Calculated properties

Experiment gives Li2Sb (Mg2Ga type, P-62c) a density of 3.79 g/cm³ (directly measured density). Within PBEsol, Li2Sb (P4/nmm) is found to have a ρ of 3.866 g/cm³, an average nearest-neighbor distance of 2.777 Å, a lattice constant a of 3.840 Å, a c of 7.900 Å and an average Li-site bond length (first coordination sphere) of 3.043 Å. La2MnAlO6 (lanthanum manganese aluminum oxide) (P4/mmm) (at a pressure of 12 GPa) was studied in vdW-DF-cx (remark: doubtful), where its magnetization M equals 0.33 μ_B/atom. TaVSe5 (tantalum vanadium selenide) (Pm) was studied in PBEsol (remark: doubtful: it includes the strain energy of another functional's geometry), where its formation energy per atom equals -0.28 eV per atom. CdHg4ZnS6 (cadmium mercury zinc sulfide) (Cm) was studied in PET-OMat-S (machine-learned potential) (remark: without LO-TO splitting), where its top zone-centre optical mode equals 281 cm-1. Within PBE, Sr2HfTiO6 (Amm2) (+3.6% shear strain between [001] and [100]) (remark: doubtful) is found to have a directionally averaged hole effective mass (harmonic mean) of 1.354 m₀. the Co-Al-Ni compound CoAlNi (P3m1) was studied in MACE-MPA-0 (machine-learned potential), where its bulk modulus B equals 157 GPa. Within PBEsol, CuCrOS (Pm) (+3.6% shear strain between [010] and [100]) is found to have a maximum spin magnetic moment on a single atom of 2.707 Bohr magnetons, an elastic strain energy of 2.864 meV atom⁻¹ and a σ_shear of 2.021 GPa. Within PBEsol, KBSi2O6 (P2_12_12_1) (at a pressure of 3 GPa) (remark: doubtful) is found to have a directionally averaged hole effective mass (harmonic mean) of 9.295 m₀. Within LDA, Sn2GeSiO8 (Pm) (-0.75% biaxial strain in the (001) plane) is found to have a conduction-band effective mass of 0.25 m₀. Within PBE, Zn2SnGeO6 (R3) (-0.75% equibiaxial strain in (0001)) is found to have a directionally averaged hole effective mass (harmonic mean) of 2.261 m₀, an elastic strain energy of 1.428 meV atom⁻¹ and an avg. in-plane stress (+ = tension) of -2.864 GPa. IrPt3 (P4/mmm) (+2.4% shear strain between [100] and [001]) was studied in PBE, where its average nearest-neighbor distance equals 2.744 Å, its min. Pt–1NN distance equals 2.728 Å and its longest Pt bond length in the first coordination shell equals 2.867 Å. alpha-Ca2SiO4 (P-3m1) was studied in PBEsol, where its energy relative to the Pnma phase equals 134.5 meV atom⁻¹. Zr2Co2BiSb (zirconium cobalt bismuth antimonide) (R3m) was studied in PBEsol, where its conduction-band effective mass equals 1.68 m₀. marcasite-type OsP2 (+1.6% strain applied along the [010] axis) was studied in PBE (remark: doubtful), where its static relative permittivity equals 30.3. Within r2SCAN, alpha-quartz SiO2 (+1% equibiaxial strain in (0001)) is found to have an elastic strain energy of 0.346 meV atom⁻¹ and an avg. in-plane stress (+ = tension) of 0.883 GPa. TaSSe (P2_1/m) was studied in LDA (remark: doubtful: it includes the strain energy of another functional's geometry), where its energy per atom referenced to the R3m atomic arrangement equals -3.082 meV atom⁻¹.